DFT results

gaseous CuCl(CO) (name: carbonylchlorocopper) was studied in ωB97M-V//ωB97X-D3(BJ) (remark: not checked against measurements), where its vertical IP equals 10.12 eV, its adiabatic ionization energy equals 10.01 eV, its vertical electron affinity (VEA) equals 0.42 eV, its adiabatic electron affinity EA_ad equals 0.67 eV and its anion VDE equals 1.10 eV.
Within CCSD(T)//ωB97X-D3(BJ), gaseous SiCl3(O2CH) (name: trichloro(formato)silane) (remark: not checked against measurements) is found to have a vertical IP of 11.59 eV, an adiabatic ionization energy of 10.79 eV, an adiabatic electron affinity EA_ad of 0.66 eV and an anion VDE of 3.06 eV.
Within r²SCAN-D4//ωB97X-D3(BJ), gaseous SiCl3(SH) (name: trichloro(sulfanyl)silane) (remark: not checked against measurements) is found to have a vertical IP of 10.12 eV, an adiabatic ionization energy of 9.82 eV, an adiabatic electron affinity EA_ad of 0.83 eV and an anion VDE of 2.85 eV.
gaseous AlCl3(NCMe) (name: (acetonitrile)trichloroaluminium) was studied in PBE0-D3(BJ)//ωB97X-D3(BJ) (remark: not checked against measurements), where its vertical IP equals 10.08 eV, its adiabatic ionization energy equals 9.67 eV, its vertical electron affinity (VEA) equals 0.23 eV, its adiabatic electron affinity EA_ad equals 1.34 eV and its anion VDE equals 3.03 eV.
gaseous W(tBu)F5 (name: (tert-butyl)pentafluorotungsten) was studied in PBE0-D3(BJ)//ωB97X-D3(BJ) (remark: not checked against measurements), where its vertical IP equals 10.14 eV, its adiabatic ionization energy (cation is a weakly bound complex of fragments) equals 8.08 eV, its vertical electron affinity (VEA) equals 2.14 eV, its adiabatic electron affinity EA_ad equals 2.65 eV and its anion VDE equals 3.24 eV.
Within B2GP-PLYP-D3(BJ)//ωB97X-D3(BJ), gaseous NiBr(NH2) (name: amidobromonickel) (remark: not checked against measurements; lacks the spin-orbit correction) is found to have a vertical IP of 9.68 eV.
Within ωB97M-V//ωB97X-D3(BJ), gaseous RuEt(CO)2 (name: dicarbonyl(ethyl)ruthenium) (remark: not checked against measurements) is found to have a vertical IP of 8.34 eV, an adiabatic ionization energy of 6.99 eV and an anion VDE of 1.73 eV.
Within ωB97M-V//ωB97X-D3(BJ), gaseous [CuF]2 (name: copper monofluoride dimer) (remark: the double hybrid and the other functionals disagree) is found to have a vertical IP of 9.28 eV.
gaseous S2F10 (name: disulfur decafluoride) was studied in PBE0-D3(BJ)//ωB97X-D3(BJ), where its vertical IP equals 13.03 eV and its adiabatic ionization energy equals 11.03 eV.
Within B2GP-PLYP-D3(BJ)//ωB97X-D3(BJ), gaseous FeCp(NH2) (name: amido(cyclopentadienyl)iron) (remark: not checked against measurements) is found to have a vertical IP of 7.75 eV.
Within ωB97M-V//ωB97X-D3(BJ), gaseous GaF3(py) (name: trifluoro(pyridine)gallium) (remark: not checked against measurements) is found to have a vertical IP of 11.05 eV, an adiabatic ionization energy (cation is a weakly bound complex of fragments) of 10.56 eV, a vertical electron affinity (VEA) of 0.74 eV, an adiabatic electron affinity EA_ad of 1.27 eV and an anion VDE of 1.60 eV.
Within B2GP-PLYP-D3(BJ)//ωB97X-D3(BJ), gaseous SiClBrI2 (name: bromochlorodiiodosilane) is found to have a vertical IP of 9.55 eV.
gaseous CBrI3 (name: bromotriiodomethane) was studied in B2GP-PLYP-D3(BJ)//ωB97X-D3(BJ), where its vertical IP equals 8.93 eV.
Within PBE0-D3(BJ)//ωB97X-D3(BJ), gaseous GaF2Br (name: bromodifluorogallium) is found to have a vertical IP of 11.85 eV.
Within CCSD(T)//ωB97X-D3(BJ), gaseous SiMe3(SH) (name: trimethyl(sulfanyl)silane) (remark: not checked against measurements) is found to have a vertical IP of 9.38 eV and an adiabatic ionization energy of 9.07 eV.
Within ωB97M-V//ωB97X-D3(BJ), gaseous ZrF4 (name: zirconium tetrafluoride) is found to have a vertical IP of 15.06 eV.